Relaxed structures from a DFT study of these cases:
- an O vacancy with added H near the interface of amorphous SiO2 on amorphous InGaZnO4
- an O vacancy near the interface of amorphous SiO2 on amorphous InGaZnO4

They can include metastable forms and reference structures, such as a clean host or a free molecule. Learned potentials proposed many of the starting structures, and made any amorphous part.

A periodic cell (Ga20HIn20O149Si35Zn20, charge +3), relaxed in r2SCAN:
245
Lattice="11 0 0 0 11 0 0 0 26.3236" pbc="T T T"
O 6.622 4.506 0.035
Si 9.037 10.039 0.05
O 9.414 0.559 0.24
O 6.459 1.855 0.3
O 4.34 3.705 0.47
O 1.555 7.384 0.565
Ga 6.099 0.101 0.669
Zn 8.608 2.132 0.713
O 1.911 2.303 0.767
In 5.122 5.77 0.89
O 2.014 10.24 0.855
O 9.365 6.103 1.009
O 6.321 7.486 1.09
O 9.566 9.086 1.234
Zn 0.228 6.128 1.386
In 8.25 7.639 1.855
Zn 2.885 3.777 2.009
Ga 1.304 8.694 1.985
O 8.987 3.235 2.211
In 1.901 0.887 2.297
O 1.025 4.621 2.321
O 6.103 10.716 2.443
O 4.279 5.312 2.71
Zn 4.772 9.283 2.799
Ga 10.656 3.477 2.94
O 2.944 8.389 2.878
O 0.212 7.369 3.014
O 6.007 2.792 3.132
O 0.849 10.111 3.206
O 0.362 1.854 3.32
O 3.581 10.877 3.316
O 3.082 2.459 3.461
Zn 7.862 2.445 3.57
O 8.158 8.484 3.73
Ga 5.603 4.468 3.78
O 7.058 5.593 3.929
Zn 3.789 6.911 3.864
Zn 7.461 10.262 3.887
In 5.076 1.162 4.028
Zn 0.834 5.75 4.197
O 8.593 0.785 4.279
O 5.242 8.136 4.341
Ga 2.367 9.838 4.267
O 10.373 4.404 4.568
In 10.666 0.523 4.75
In 10.046 8.09 4.657
O 2.533 6.06 5.004
Zn 6.913 7.342 4.999
Ga 2.605 2.163 5.235
O 6.189 10.83 5.273
O 1.816 0.484 5.428
In 8.423 4.882 5.424
O 4.829 4.507 5.454
O 7.338 3.079 5.562
O 10.65 9.703 5.724
O 8.727 6.899 5.834
O 2.803 8.942 5.756
O 4.307 1.832 5.93
O 0.297 6.916 6.021
Zn 5.102 9.265 6.035
O 1.913 3.517 6.321
In 7.978 1.189 6.415
O 10.159 1.771 6.384
Ga 3.258 4.919 6.364
Zn 10.906 3.563 6.461
Ga 1.988 7.465 6.538
Ga 5.709 3.468 6.75
O 6.313 7.898 6.984
O 9.494 4.727 7.313
In 2.098 10.428 7.319
O 3.139 6.36 7.489
Ga 10.082 6.579 7.454
O 8.29 10.439 7.458
O 6.196 1.8 7.633
O 6.67 4.885 7.631
Zn 10.152 9.712 7.604
O 4.326 10.125 7.631
Ga 4.562 0.951 7.704
O 4.065 3.847 7.912
Ga 7.614 8.793 7.924
O 1.598 8.551 8.143
O 2.794 1.236 8.226
O 9.3 8.047 8.286
Zn 10.385 1.57 8.429
Zn 5.714 6.587 8.388
O 8.533 2.202 8.502
Ga 2.42 3.003 8.465
O 0.375 10.919 8.476
Ga 8.023 4.026 8.624
O 0.458 6.091 8.713
O 0.577 3.202 8.762
In 2.342 6.948 9.415
Ga 6.859 1.494 9.456
O 4.406 7.641 9.512
O 6.927 9.123 9.616
O 5.084 0.73 9.731
Ga 10.831 4.666 9.663
In 4.842 9.616 9.79
O 6.661 3.329 9.941
Zn 4.867 4.1 9.856
O 9.001 4.903 9.95
Zn 0.961 9.669 10.016
O 3.154 3.049 10.252
O 6.362 6.142 10.419
O 3.562 5.56 10.608
O 2.893 10.139 10.752
O 7.713 0.756 10.915
In 8.432 9.714 10.889
O 10.377 10.398 10.902
In 3.2 1.144 10.994
O 1.43 8.026 11.064
Ga 8.004 5.896 11.214
O 0.588 5.017 11.323
Ga 4.854 6.762 11.306
O 9.83 2.564 11.451
Zn 2.405 4.289 11.536
O 9.057 7.336 11.669
In 7.801 2.742 11.816
Ga 10.645 0.955 11.875
O 1.34 1.659 11.99
O 4.851 8.546 12.013
In 0.186 6.96 12.343
O 5.78 2.598 12.399
Zn 10.628 3.896 12.622
O 7.691 4.716 12.611
In 2.765 8.976 12.689
O 7.651 9.548 12.811
O 3.672 1.172 13.077
O 4.637 5.796 13.115
O 2.241 6.934 13.373
O 10.002 0.12 13.469
O 2.52 4.233 13.477
Zn 8.59 7.975 13.52
Ga 5.854 9.254 13.48
Si 5.174 1.599 13.562
O 6.009 0.203 13.672
Zn 7.983 0.292 13.675
O 10.34 5.552 13.69
O 10.471 8.441 13.739
O 1.451 10.199 13.745
In 6.024 4.282 13.899
Si 3.166 5.699 13.879
In 1.973 2.111 13.989
O 8.282 2.181 14.054
O 10.925 2.757 14.164
Si 10.926 9.938 14.164
O 6.761 7.796 14.368
O 4.174 9.281 14.447
O 5.137 2.59 14.819
Si 9.541 2.616 14.997
Si 9.851 5.506 15.218
O 3.385 5.759 15.504
O 8.757 6.686 15.488
O 9.193 4.087 15.618
O 6.407 5.372 15.556
Si 7.1 6.788 15.605
O 10.529 10.111 15.757
O 2.077 2.102 15.996
Si 4.13 9.758 15.999
O 0.161 5.698 16.18
O 9.807 1.646 16.275
O 5.465 10.632 16.273
O 2.816 10.589 16.418
O 8.012 10.816 16.425
Si 9.608 0.085 16.641
O 4.471 3.85 17.024
Si 3.714 5.242 16.979
O 6.737 7.508 17.011
O 4.243 8.502 17
Si 2.539 1.046 17.08
Si 6.626 0.266 17.161
O 6.435 1.881 17.275
Si 0.739 5.616 17.643
Si 5.055 2.571 17.771
O 2.252 5.026 17.796
Si 5.335 7.632 17.795
O 3.885 1.48 17.893
O 4.549 6.223 17.964
O 9.981 10.889 18.213
O 1.419 0.929 18.27
O 0.632 7.059 18.339
O 10.781 4.64 18.604
O 6.611 10.725 18.689
Si 0.072 0.694 19.07
O 5.77 8.286 19.219
O 5.376 3.099 19.306
H 2.778 4.445 19.444
O 10.352 2.151 19.453
O 2.594 8.413 19.477
Si 10.069 3.658 19.562
Si 1.238 7.581 19.72
Si 5.897 9.811 19.797
O 4.358 10.284 20.125
O 3.103 4.23 20.367
O 0.326 0.094 20.527
Si 4.847 3.933 20.527
O 0.188 8.477 20.535
O 5.423 5.447 20.559
O 1.606 6.276 20.647
O 9.126 4.184 20.699
Si 3.385 9.142 20.703
O 6.691 9.893 21.189
O 4.32 8.008 21.401
Si 0.627 9.783 21.411
Si 2.45 5.312 21.578
Si 5.02 6.596 21.671
O 2.232 9.691 21.706
O 4.829 3.121 21.908
Si 8.691 3.939 22.289
O 7.315 3.148 22.375
O 3.752 5.804 22.377
O 6.366 6.782 22.498
O 1.51 4.574 22.622
Si 6.673 10.406 22.739
O 5.982 0.891 22.835
O 8.776 8.034 22.809
O 10.772 9.802 22.755
Si 5.929 2.484 22.939
O 9.888 3.089 22.95
O 8.568 5.393 23.009
O 8.255 10.615 23.097
Si 7.793 6.841 23.236
Si 9.341 9.462 23.414
O 5.96 9.345 23.696
Si 1.596 4.742 24.255
O 5.577 2.993 24.428
Si 10.321 3.106 24.522
O 2.061 6.237 24.617
O 2.447 3.475 24.79
O 0.065 4.564 24.797
O 7.488 6.876 24.833
O 0.371 1.947 24.879
O 2.632 8.946 25.006
O 9.572 9.342 24.992
O 2.73 0.731 25.116
O 8.978 3.263 25.407
Si 1.895 2.087 25.495
In 5.948 8.433 25.516
Si 2.579 7.425 25.608
In 8.447 5.242 25.788
O 4.161 7.092 25.894
Si 2.984 10.298 25.872
Si 5.68 3.183 26.05
O 7.349 9.932 26.274
O 4.592 10.186 26.286

A periodic cell (Ga20HIn20O149Si35Zn20, charge +3), relaxed in r2SCAN:
245
Lattice="11 0 0 0 11 0 0 0 26.3236" pbc="T T T"
Si 9.048 9.994 0.023
O 9.445 0.519 0.129
O 6.667 4.465 0.127
O 6.507 1.819 0.327
O 4.372 3.669 0.465
O 1.573 7.422 0.584
Ga 6.115 0.073 0.681
Zn 8.65 2.066 0.684
O 1.921 2.328 0.778
In 5.127 5.741 0.879
O 2.04 10.268 0.863
O 9.405 6.099 1.112
O 6.358 7.437 1.071
O 9.586 9.086 1.238
Zn 0.28 6.163 1.416
In 8.26 7.651 1.882
Zn 2.893 3.792 2.021
Ga 1.32 8.727 1.996
O 9.01 3.221 2.146
In 1.917 0.911 2.305
O 1.042 4.634 2.333
O 6.113 10.711 2.456
O 4.278 5.317 2.703
Zn 4.771 9.307 2.833
Ga 10.66 3.494 2.925
O 2.956 8.416 2.89
O 0.24 7.401 3.037
O 6.014 2.81 3.123
O 0.86 10.143 3.208
O 0.362 1.872 3.313
O 3.591 10.902 3.333
O 3.091 2.477 3.472
Zn 7.873 2.468 3.537
O 8.166 8.507 3.744
Ga 5.611 4.485 3.779
O 7.066 5.611 3.923
Zn 3.792 6.923 3.859
Zn 7.469 10.282 3.904
In 5.089 1.187 4.039
Zn 0.83 5.759 4.215
O 8.6 0.813 4.265
Ga 2.369 9.868 4.281
O 5.248 8.142 4.352
O 10.358 4.415 4.553
In 10.056 8.109 4.666
In 10.67 0.546 4.75
O 2.537 6.076 5.001
Zn 6.919 7.358 5.011
Ga 2.614 2.184 5.245
O 6.192 10.849 5.281
O 1.821 0.508 5.435
O 4.834 4.527 5.448
In 8.416 4.896 5.433
O 7.336 3.091 5.546
O 10.669 9.723 5.723
O 8.732 6.913 5.835
O 2.813 8.963 5.761
O 4.317 1.858 5.936
O 0.301 6.927 6.02
Zn 5.102 9.281 6.045
O 1.914 3.542 6.319
In 7.983 1.214 6.414
O 10.161 1.79 6.383
Ga 3.265 4.943 6.362
Zn 10.908 3.58 6.462
Ga 1.991 7.486 6.535
Ga 5.71 3.482 6.746
O 6.321 7.92 6.988
O 9.5 4.743 7.311
In 2.104 10.448 7.327
O 8.304 10.454 7.434
O 3.146 6.384 7.484
Ga 10.083 6.597 7.455
O 6.202 1.818 7.635
O 6.682 4.901 7.613
Zn 10.163 9.728 7.603
O 4.327 10.148 7.636
Ga 4.566 0.972 7.716
O 4.069 3.869 7.906
Ga 7.619 8.822 7.928
O 1.589 8.57 8.133
O 2.794 1.262 8.221
O 9.303 8.068 8.284
Zn 10.385 1.59 8.433
Zn 5.721 6.613 8.387
O 8.536 2.223 8.502
Ga 2.421 3.028 8.46
O 0.378 10.941 8.478
Ga 8.024 4.047 8.624
O 0.461 6.111 8.705
O 0.577 3.223 8.756
In 2.341 6.974 9.408
Ga 6.861 1.516 9.462
O 4.402 7.674 9.503
O 6.931 9.166 9.613
O 5.081 0.758 9.732
Ga 10.833 4.688 9.657
Zn 4.867 4.122 9.85
In 4.842 9.644 9.805
O 6.662 3.356 9.933
O 9.004 4.933 9.944
Zn 0.958 9.699 10.02
O 3.152 3.073 10.246
O 6.366 6.181 10.392
O 3.564 5.583 10.58
O 2.879 10.17 10.75
O 7.713 0.781 10.92
In 8.432 9.732 10.905
O 10.375 10.425 10.906
In 3.183 1.173 10.992
O 1.428 8.053 11.058
Ga 8.001 5.93 11.203
O 0.599 5.045 11.309
Ga 4.854 6.792 11.287
O 9.825 2.587 11.442
Zn 2.414 4.322 11.528
O 9.042 7.385 11.653
In 7.799 2.773 11.816
Ga 10.64 0.981 11.877
O 1.33 1.7 11.996
O 4.843 8.587 11.993
In 0.18 6.995 12.33
O 5.772 2.614 12.378
Zn 10.654 3.904 12.601
O 7.665 4.749 12.59
In 2.755 9.007 12.693
O 7.65 9.58 12.828
O 3.659 1.186 13.069
O 4.639 5.82 13.058
O 2.241 6.959 13.368
O 9.989 0.155 13.471
Si 5.161 1.623 13.546
O 2.523 4.262 13.467
Zn 8.577 7.999 13.52
Ga 5.838 9.287 13.469
O 10.289 5.573 13.617
O 6 0.231 13.664
Zn 7.972 0.331 13.685
O 10.465 8.475 13.741
O 1.437 10.234 13.745
In 6.001 4.306 13.88
Si 3.184 5.728 13.859
In 1.978 2.141 13.999
O 8.279 2.223 14.06
O 10.925 2.793 14.171
Si 10.912 9.973 14.168
O 6.697 7.799 14.32
O 4.16 9.301 14.441
O 5.11 2.621 14.795
Si 9.537 2.666 14.999
Si 9.815 5.566 15.148
O 8.717 6.744 15.4
O 6.424 5.37 15.538
O 3.501 5.776 15.454
O 9.203 4.146 15.611
Si 7.059 6.811 15.56
O 10.508 10.167 15.762
O 2.041 2.098 16.007
Si 4.12 9.77 15.997
O 0.125 5.855 16.071
O 9.785 1.708 16.299
O 5.454 10.65 16.259
O 2.798 10.591 16.407
O 7.991 10.866 16.437
Si 9.583 0.139 16.646
O 4.452 3.841 17.04
Si 3.722 5.247 16.959
O 6.724 7.533 16.968
O 4.232 8.522 17.006
Si 2.532 1.044 17.081
Si 6.592 0.295 17.172
O 6.402 1.904 17.299
Si 0.742 5.693 17.509
O 2.211 5.106 17.605
Si 5.021 2.585 17.834
Si 5.331 7.635 17.779
O 3.871 1.462 17.896
O 4.569 6.221 17.94
O 9.944 10.937 18.226
O 1.41 0.898 18.275
O 0.548 7.045 18.348
O 10.729 4.613 18.383
O 6.564 10.733 18.693
Si 0.098 0.62 19.098
O 5.794 8.273 19.2
O 5.339 3.065 19.366
Si 10.22 3.607 19.407
O 2.592 8.236 19.539
O 10.427 2.111 19.598
Si 1.209 7.439 19.755
Si 5.858 9.795 19.788
O 4.299 10.21 20.096
H 8.956 5.165 20.43
O 3.067 4.07 20.508
O 0.327 10.974 20.53
Si 4.691 3.864 20.58
O 9.198 4.229 20.58
O 5.372 5.366 20.639
O 1.454 6.087 20.617
O 0.175 8.365 20.571
Si 3.384 9.037 20.718
O 6.648 9.901 21.184
O 4.396 7.99 21.423
Si 0.628 9.669 21.43
Si 2.405 5.148 21.523
Si 4.944 6.512 21.728
O 2.228 9.588 21.724
O 4.887 3.042 21.965
O 7.392 2.968 22.349
Si 8.682 3.845 22.383
O 3.606 5.837 22.384
O 6.269 6.668 22.628
O 1.434 4.556 22.661
Si 6.678 10.345 22.749
O 8.539 5.37 22.801
O 8.71 7.968 22.783
O 10.765 9.702 22.769
O 5.978 0.81 22.949
O 9.97 3.087 22.919
Si 5.952 2.405 22.973
O 8.269 10.557 23.073
Si 7.74 6.774 23.25
Si 9.32 9.376 23.402
O 6.019 9.243 23.701
Si 1.595 4.767 24.261
O 5.703 2.992 24.456
Si 10.369 3.102 24.525
O 2.034 6.261 24.651
O 2.469 3.517 24.818
O 0.065 4.564 24.842
O 0.419 1.95 24.874
O 7.57 6.742 24.856
O 2.65 8.964 25.017
O 9.531 9.233 24.982
O 2.782 0.76 25.137
O 8.976 3.232 25.338
Si 1.94 2.117 25.506
In 5.96 8.396 25.533
Si 2.586 7.443 25.617
In 8.503 5.183 25.932
O 4.166 7.086 25.903
Si 3.01 10.315 25.881
Si 5.735 3.153 26.083
O 7.36 9.897 26.292
O 4.617 10.175 26.286

A periodic cell (Ga20HIn20O149Si35Zn20, charge +3), relaxed in r2SCAN:
245
Lattice="11 0 0 0 11 0 0 0 26.3236" pbc="T T T"
O 6.644 4.504 0.058
Si 9.052 10.027 0.057
O 9.434 0.544 0.258
O 6.479 1.853 0.317
O 4.359 3.701 0.477
O 1.554 7.391 0.564
Ga 6.112 0.099 0.673
Zn 8.621 2.121 0.712
O 1.925 2.31 0.767
In 5.129 5.767 0.886
O 2.015 10.244 0.856
O 9.365 6.091 1.016
O 6.301 7.501 1.12
O 9.586 9.069 1.238
Zn 0.232 6.128 1.374
In 8.248 7.633 1.846
Zn 2.891 3.775 1.998
Ga 1.293 8.698 1.976
O 8.997 3.226 2.214
In 1.904 0.889 2.291
O 1.03 4.625 2.323
O 6.104 10.717 2.45
O 4.279 5.314 2.709
Zn 4.772 9.275 2.779
Ga 10.662 3.479 2.938
O 2.936 8.391 2.877
O 0.214 7.367 3.015
O 6.01 2.791 3.138
O 0.845 10.112 3.206
O 0.378 1.863 3.33
O 3.582 10.873 3.313
O 3.091 2.46 3.459
Zn 7.864 2.443 3.564
O 8.157 8.479 3.725
Ga 5.6 4.467 3.777
O 7.056 5.591 3.931
Zn 3.788 6.911 3.855
Zn 7.462 10.258 3.881
In 5.077 1.158 4.023
Zn 0.84 5.753 4.183
O 8.595 0.782 4.275
O 5.237 8.141 4.338
Ga 2.369 9.829 4.255
O 10.377 4.406 4.57
In 10.046 8.089 4.65
In 10.667 0.52 4.742
O 2.533 6.063 5.005
Zn 6.91 7.343 4.988
Ga 2.601 2.16 5.225
O 6.198 10.835 5.278
O 1.814 0.483 5.426
In 8.425 4.882 5.416
O 4.828 4.506 5.452
O 7.34 3.08 5.567
O 10.632 9.704 5.724
O 8.726 6.899 5.834
O 2.795 8.943 5.755
O 4.303 1.829 5.926
O 0.296 6.92 6.022
Zn 5.102 9.268 6.026
O 1.912 3.512 6.322
In 7.972 1.181 6.406
O 10.156 1.768 6.38
Zn 10.901 3.561 6.449
Ga 3.256 4.917 6.359
Ga 1.988 7.463 6.534
Ga 5.711 3.467 6.744
O 6.309 7.897 6.978
O 9.491 4.727 7.315
In 2.09 10.428 7.31
Ga 10.076 6.582 7.447
O 3.136 6.355 7.489
O 8.279 10.446 7.482
O 6.191 1.799 7.629
O 6.662 4.886 7.634
Zn 10.142 9.716 7.601
O 4.325 10.124 7.625
Ga 4.556 0.951 7.692
O 4.063 3.843 7.909
Ga 7.607 8.79 7.92
O 1.602 8.552 8.146
O 2.791 1.229 8.227
O 9.294 8.049 8.287
Zn 10.381 1.571 8.42
Zn 5.704 6.582 8.373
O 8.529 2.204 8.499
Ga 2.416 2.998 8.452
O 0.368 10.917 8.476
Ga 8.022 4.027 8.616
O 0.449 6.096 8.715
O 0.574 3.2 8.762
Ga 6.856 1.495 9.445
In 2.337 6.944 9.411
O 4.405 7.636 9.508
O 6.917 9.11 9.614
O 5.082 0.727 9.729
Ga 10.826 4.665 9.655
Zn 4.863 4.097 9.845
In 4.834 9.615 9.775
O 6.659 3.329 9.938
O 8.997 4.887 9.958
Zn 0.96 9.662 10.005
O 3.15 3.044 10.245
O 6.362 6.137 10.422
O 3.558 5.558 10.608
O 2.89 10.136 10.752
O 7.711 0.758 10.904
In 8.425 9.726 10.866
O 10.378 10.382 10.911
In 3.202 1.141 10.988
O 1.428 8.023 11.066
Ga 8.002 5.891 11.213
O 0.583 5.012 11.32
Ga 4.852 6.766 11.292
O 9.833 2.549 11.46
Zn 2.397 4.279 11.521
O 9.061 7.325 11.668
In 7.804 2.742 11.803
Ga 10.648 0.939 11.881
O 1.342 1.645 11.998
O 4.843 8.542 12.013
In 0.177 6.957 12.336
O 5.786 2.595 12.388
Zn 10.642 3.88 12.618
O 7.694 4.716 12.621
In 2.76 8.975 12.683
O 7.642 9.552 12.789
O 3.677 1.172 13.076
O 4.633 5.792 13.112
O 2.231 6.929 13.373
O 10.002 0.108 13.481
O 2.512 4.224 13.465
Zn 8.583 7.986 13.499
Ga 5.849 9.26 13.47
Si 5.18 1.604 13.556
O 6.01 0.205 13.677
Zn 7.984 0.288 13.666
O 10.342 5.54 13.69
O 10.462 8.427 13.755
O 1.447 10.183 13.758
In 6.03 4.287 13.89
Si 3.156 5.688 13.851
In 1.976 2.094 13.995
O 8.287 2.172 14.048
O 10.933 2.754 14.171
Si 10.921 9.924 14.179
O 6.771 7.8 14.357
O 4.178 9.276 14.45
O 5.146 2.605 14.807
Si 9.544 2.598 14.993
Si 9.835 5.485 15.206
O 3.353 5.739 15.493
O 8.73 6.643 15.497
O 9.186 4.069 15.618
O 6.301 5.418 15.57
Si 7.081 6.8 15.605
O 10.525 10.099 15.773
O 2.096 2.107 16.004
Si 4.134 9.76 16
O 0.158 5.681 16.176
O 9.814 1.635 16.274
O 5.469 10.63 16.279
O 2.817 10.589 16.411
O 8.012 10.815 16.442
Si 9.608 0.08 16.657
Si 3.875 5.244 16.901
O 4.475 3.805 17.038
O 6.749 7.543 17.004
O 4.243 8.503 17.005
Si 2.543 1.041 17.088
Si 6.626 0.261 17.179
O 6.432 1.874 17.303
Si 0.676 5.644 17.651
Si 5.059 2.547 17.846
O 2.267 5.016 17.781
Si 5.356 7.663 17.804
O 3.883 1.458 17.915
O 4.595 6.225 17.94
O 9.975 10.901 18.232
O 1.412 0.918 18.262
O 0.662 7.08 18.328
O 10.797 4.64 18.62
H 2.48 4.667 18.693
O 6.604 10.719 18.704
Si 0.079 0.694 19.087
O 5.78 8.29 19.229
O 5.36 3.096 19.351
O 10.38 2.163 19.472
O 2.62 8.358 19.517
Si 10.097 3.665 19.611
Si 1.246 7.554 19.754
Si 5.892 9.814 19.822
O 4.348 10.272 20.136
O 3.088 4.215 20.37
O 0.335 0.091 20.541
O 0.188 8.48 20.521
Si 4.729 3.932 20.55
O 5.398 5.431 20.59
O 1.538 6.224 20.637
O 9.153 4.21 20.732
Si 3.399 9.117 20.736
O 6.692 9.902 21.205
O 4.366 8.022 21.433
Si 0.628 9.771 21.418
Si 2.448 5.225 21.515
Si 4.989 6.564 21.704
O 2.229 9.67 21.72
O 4.833 3.108 21.935
Si 8.694 3.936 22.319
O 7.335 3.125 22.384
O 3.681 5.833 22.378
O 1.487 4.562 22.614
O 6.331 6.739 22.558
O 8.75 8.02 22.821
O 10.764 9.775 22.754
Si 6.677 10.408 22.759
O 5.987 0.886 22.866
Si 5.934 2.485 22.944
O 9.9 3.085 22.962
O 8.556 5.38 23.06
O 8.261 10.608 23.111
Si 7.766 6.83 23.267
Si 9.335 9.442 23.421
O 5.969 9.342 23.714
Si 1.602 4.746 24.232
O 5.609 2.996 24.443
Si 10.341 3.101 24.53
O 2.055 6.239 24.624
O 2.46 3.486 24.789
O 0.078 4.559 24.809
O 0.39 1.941 24.884
O 7.49 6.882 24.87
O 2.641 8.949 25.012
O 9.577 9.328 24.998
O 2.752 0.737 25.125
O 8.997 3.249 25.418
Si 1.915 2.098 25.492
In 5.944 8.43 25.528
Si 2.58 7.424 25.605
In 8.467 5.23 25.779
O 4.161 7.09 25.9
Si 2.992 10.301 25.877
Si 5.703 3.182 26.059
O 7.363 9.922 26.294
O 4.599 10.184 26.305

A periodic cell (Ga20HIn20O149Si35Zn20, charge +2, net moment 1 μB), relaxed in r2SCAN:
245
Lattice="11 0 0 0 11 0 0 0 26.3236" pbc="T T T"
O 6.678 4.5 0.028
O 4.619 10.175 0.005
Si 9.088 10.017 0.059
O 9.461 0.527 0.319
O 6.508 1.847 0.332
O 4.398 3.696 0.489
O 1.56 7.383 0.568
Ga 6.143 0.091 0.679
Zn 8.642 2.121 0.718
O 1.96 2.305 0.776
In 5.17 5.755 0.879
O 9.367 6.067 0.949
O 2.027 10.237 0.861
O 6.306 7.51 1.136
O 9.642 9.033 1.216
Zn 0.227 6.104 1.342
In 8.275 7.612 1.805
Zn 2.913 3.764 1.989
Ga 1.28 8.685 1.968
O 9.01 3.21 2.241
In 1.915 0.878 2.291
O 1.038 4.617 2.32
O 6.113 10.71 2.457
O 4.295 5.307 2.703
Zn 4.781 9.255 2.761
Ga 10.678 3.469 2.944
O 2.931 8.378 2.877
O 0.206 7.344 3.003
O 6.018 2.773 3.149
O 0.846 10.097 3.209
O 0.398 1.854 3.343
O 3.589 10.857 3.313
O 3.105 2.451 3.462
Zn 7.871 2.424 3.572
O 8.168 8.46 3.692
Ga 5.602 4.45 3.776
Zn 3.795 6.898 3.845
O 7.058 5.573 3.933
Zn 7.469 10.237 3.879
In 5.083 1.138 4.028
Zn 0.852 5.747 4.167
Ga 2.378 9.806 4.247
O 8.601 0.761 4.282
O 5.242 8.133 4.338
O 10.393 4.396 4.576
In 10.047 8.078 4.637
In 10.675 0.507 4.745
O 2.541 6.053 5.003
Zn 6.919 7.334 4.972
Ga 2.606 2.146 5.225
O 6.21 10.818 5.284
O 1.818 0.468 5.428
In 8.435 4.869 5.408
O 4.83 4.489 5.452
O 7.348 3.068 5.575
O 10.62 9.691 5.724
O 8.726 6.89 5.82
O 2.801 8.932 5.755
O 4.304 1.809 5.929
O 0.298 6.912 6.013
Zn 5.109 9.257 6.033
O 1.918 3.5 6.324
In 7.977 1.167 6.409
O 10.162 1.756 6.384
Ga 3.261 4.907 6.36
Zn 10.905 3.55 6.454
Ga 1.99 7.451 6.531
Ga 5.718 3.461 6.749
O 6.315 7.893 6.988
O 9.492 4.721 7.309
In 2.096 10.416 7.312
Ga 10.078 6.574 7.438
O 3.14 6.346 7.49
O 8.283 10.442 7.499
O 6.193 1.789 7.63
O 6.662 4.883 7.636
Zn 10.146 9.701 7.606
O 4.326 10.115 7.63
Ga 4.556 0.943 7.701
O 4.067 3.833 7.91
Ga 7.609 8.787 7.939
O 1.596 8.541 8.136
O 2.787 1.223 8.231
O 9.295 8.034 8.282
Zn 10.379 1.561 8.428
Zn 5.701 6.583 8.383
O 8.532 2.204 8.498
Ga 2.415 2.994 8.451
O 0.371 10.907 8.478
Ga 8.02 4.026 8.621
O 0.455 6.086 8.702
O 0.571 3.197 8.76
Ga 6.856 1.494 9.444
In 2.332 6.947 9.413
O 4.397 7.64 9.513
O 6.921 9.105 9.634
O 5.076 0.727 9.728
Ga 10.824 4.665 9.653
In 4.836 9.614 9.794
O 6.659 3.327 9.936
Zn 4.862 4.094 9.854
O 8.995 4.91 9.946
Zn 0.951 9.676 10.023
O 3.143 3.047 10.244
O 6.35 6.136 10.425
O 3.551 5.559 10.607
O 2.884 10.139 10.758
O 7.702 0.753 10.9
In 8.416 9.725 10.911
O 10.366 10.4 10.914
In 3.189 1.145 10.99
O 1.417 8.03 11.063
Ga 7.995 5.894 11.215
O 0.576 5.024 11.314
Ga 4.842 6.764 11.306
O 9.821 2.562 11.449
Zn 2.387 4.282 11.524
O 9.04 7.338 11.68
In 7.792 2.722 11.821
Ga 10.632 0.954 11.894
O 1.331 1.652 11.993
O 4.841 8.549 12.014
In 0.172 6.974 12.346
O 5.763 2.595 12.374
Zn 10.618 3.904 12.614
O 7.686 4.709 12.608
In 2.753 8.988 12.702
O 7.646 9.558 12.837
O 3.661 1.17 13.071
O 4.621 5.794 13.114
O 2.229 6.937 13.37
O 9.988 0.12 13.487
Si 5.163 1.606 13.548
O 2.5 4.229 13.463
Zn 8.578 7.976 13.537
Ga 5.838 9.263 13.486
O 5.998 0.212 13.669
O 10.338 5.563 13.686
Zn 7.973 0.277 13.769
O 10.46 8.447 13.76
O 1.433 10.205 13.761
In 6.024 4.285 13.891
Si 3.145 5.691 13.864
In 1.959 2.096 14
O 8.269 2.182 14.041
O 10.914 2.765 14.148
Si 10.911 9.944 14.197
O 6.732 7.795 14.362
O 4.158 9.294 14.447
O 5.129 2.608 14.795
Si 9.529 2.624 14.985
Si 9.836 5.512 15.211
O 3.338 5.735 15.499
O 8.721 6.679 15.465
O 9.164 4.097 15.581
O 6.332 5.394 15.559
Si 7.066 6.795 15.606
O 10.512 10.124 15.786
O 2.082 2.109 15.998
Si 4.116 9.772 16.005
O 0.138 5.71 16.183
O 9.809 1.661 16.252
O 5.467 10.624 16.269
O 2.804 10.602 16.414
O 8.005 10.849 16.413
Si 9.604 0.117 16.68
Si 3.789 5.231 16.934
O 4.456 3.814 17.034
O 6.72 7.52 17.008
O 4.229 8.503 16.989
Si 2.506 1.05 17.105
Si 6.616 0.27 17.174
O 6.399 1.875 17.294
Si 0.593 5.617 17.695
Si 5.035 2.556 17.849
O 2.219 4.975 17.769
Si 5.322 7.65 17.802
O 3.858 1.467 17.916
O 4.537 6.228 17.94
O 9.943 10.972 18.25
O 1.37 0.929 18.255
O 0.709 7.088 18.305
H 2.399 4.575 18.661
O 10.76 4.668 18.661
O 6.61 10.706 18.689
Si 0.026 0.821 19.119
O 5.76 8.288 19.22
O 5.344 3.1 19.35
Si 9.633 3.66 19.305
O 10.4 2.26 19.511
O 2.639 8.383 19.502
Si 1.266 7.567 19.734
Si 5.897 9.808 19.815
O 4.364 10.285 20.143
O 3.092 4.207 20.391
O 0.318 0.124 20.536
O 0.201 8.504 20.483
Si 4.731 3.947 20.551
O 5.389 5.452 20.569
O 1.583 6.276 20.661
Si 3.401 9.131 20.732
O 9.158 4.261 20.762
O 6.706 9.881 21.196
O 4.364 8.034 21.442
Si 0.625 9.799 21.378
Si 2.446 5.23 21.515
Si 4.986 6.571 21.695
O 2.228 9.695 21.703
O 4.88 3.134 21.939
Si 8.75 3.943 22.285
O 7.384 3.128 22.445
O 3.694 5.83 22.383
O 6.344 6.739 22.537
O 1.498 4.576 22.631
O 10.774 9.766 22.73
Si 6.685 10.41 22.743
O 6.004 0.889 22.832
O 8.761 8.012 22.825
Si 5.977 2.49 22.936
O 9.929 3.086 22.988
O 8.268 10.6 23.104
O 8.561 5.361 23.155
Si 7.769 6.826 23.262
Si 9.351 9.441 23.403
O 5.966 9.366 23.719
Si 1.621 4.742 24.238
O 5.613 2.955 24.45
Si 10.369 3.086 24.538
O 2.077 6.231 24.643
O 2.487 3.482 24.799
O 0.108 4.545 24.845
O 0.419 1.926 24.905
O 7.469 6.912 24.867
O 2.664 8.944 25.026
O 9.601 9.349 24.985
O 2.785 0.732 25.14
O 9.037 3.224 25.448
Si 1.944 2.095 25.496
In 5.958 8.43 25.52
Si 2.598 7.417 25.615
In 8.491 5.222 25.672
O 4.178 7.089 25.919
Si 3.014 10.296 25.887
Si 5.733 3.172 26.052
O 7.395 9.905 26.316
